DFT results

Compound & Functional & Remark & Energy of the singlet relative to the quintet [kJ/mol] & ET − EQ [kJ/mol] \\
\hline
gaseous Cr(CO)3 & PBE0-D3(BJ) & a ground state's spin is unsure & 16.7 & 34.9 \\